Computed values

| Formula | Symmetry | Theory | Result |
|---|---|---|---|
| ZrTaTe4 | P-3m1 | r2SCAN+rVV10 | atomic volume 28.9 A^3/atom |
| N2SrTi(001) surface | P4/nmm | r2SCAN | ionization potential (IP) 2.64 eV |
| β-FeNaO2 | - | r2SCAN+U | B_0 77 GPa |
| B4TiY | P6/mmm | r2SCAN+DMFT at 600 K with a fixed double counting, paramagnetic | energy gap from paramagnetic DMFT 0.0 eV; effective mass enhancement from dynamical mean-field theory 1.05; coefficient of the T-linear electronic heat capacity per formula unit in DMFT 3.7 mJ/(mol K²); maximum instantaneous local moment along a single axis (DMFT) 1.52 μ_B; largest long-lived local moment along one axis in paramagnetic DMFT 0.03 μ_B |